DFT results

Formula & Symmetry & Method & Result \\
\hline
Pd3CuGa4 & R3 & r2SCAN meta-GGA & computed band gap 0.00 eV \\
Ca$_2$MoO$_6$Zn & P2$_1$/c, No. 14 & r2SCAN meta-GGA & m$_h$* (3° from c*) 1.7 m₀; effective mass of holes in the b direction 2.6 m₀; m* of holes at 3° from the a-axis 2.9 m₀ \\
CuLuRbS$_3$ & Cmcm, No. 63 & r2SCAN meta-GGA & EFG V$_{zz}$ (Rb) 3.39 ×10²¹ V/m²; asymmetry parameter of the electric field gradient at Rb 0.20; Rb quadrupolar coupling magnitude 10.9 MHz; highest pure quadrupole resonance frequency of rubidium 5.51 MHz; EFG V$_{zz}$ (Lu) 8.47 ×10²¹ V/m²; asymmetry parameter of the electric field gradient at Lu 0.37 \\
Al$_3$AuSc$_3$Sn$_2$ & P$\bar{6}$2m, No. 189 & r2SCAN meta-GGA & maximum ρλ over the transport axes 26.5 ×10⁻¹⁶ Ω m² \\
Ti2Co3Zn & P4/mmm & r2SCAN meta-GGA & per-atom electron population of the occupied Ti(3d) states 3.0; occupied Ti 3d band center relative to the Fermi level -2.46 eV; per-atom electron population of the occupied Co(3d) states 7.9; occupied Co 3d band center relative to the Fermi level -2.40 eV; per-atom electron population of the occupied Zn(3d) states 10; occupied Zn 3d band center relative to the Fermi level -7.45 eV \\
Ce$_3$Li$_3$NpS$_8$ & R$\bar{3}$m, No. 166 & r2SCAN meta-GGA & NN Np–S separation 2.70 Å; NN Li–S separation 2.79 Å; NN Ce–S separation 2.84 Å \\
WPt3Zn2 & P4/mmm & r2SCAN meta-GGA & small-sphere absorption in water over the 400–700 nm range 14 μm²/μm³; small-sphere absorption in water over the 700–1350 nm range 4.5 μm²/μm³ \\
Ag$_3$BaMg & P6$_3$/mmc, No. 194 & r2SCAN meta-GGA & R at λ = 450 nm 70 %; R at λ = 550 nm 68 %; R at λ = 633 nm 69 %; R at λ = 650 nm 69 % \\